First-principles data

compound	space group	method	bulk modulus K [GPa]
Ta3W4	I4/mmm, no. 139	DFT (PBEsol)	269